Simulation summary

DFT-r2SCAN predicts that ScRh2Sb (#225) has a formation enthalpy of -0.82 eV per atom.
DFT-r2SCAN gives YPdAuZn (#160) a Vzz(Zn) of 6.94 ×10²¹ V/m², an asymmetry parameter of the electric field gradient at Zn of 0.00, an absolute value of the nuclear quadrupole coupling constant of zinc of 20.5 MHz and a highest zero-field quadrupole resonance frequency of the Zn nuclei of 6.14 MHz.
r2SCAN+rVV10 gives La2NiSb4 (P-4m2) a hyperbolic bandwidth of 0.26 eV and a mean imaginary part of the interband dielectric function from 800 to 2500 nm of 29.
DFT-r2SCAN predicts that La2Pd5 (Cccm) has a small-sphere absorption in water over the 400–700 nm range of 13 μm²/μm³ and a small-sphere absorption in water over the 700–1350 nm range of 6.9 μm²/μm³.